DFT results

[DFT (r2SCAN)] tetragonal IrO2 (iridium oxide) (P42/mnm, #136), He hopping between interstitial positions, He surrounded by 4 O and 3 Ir at the rate-determining saddle point for three-dimensional diffusion: shortest He-O distance = 1.81 Å, shortest He-Ir distance = 2.00 Å, distance of He from the nearest ideal O site = 1.73 Å, length of He's hop = 3.19 Å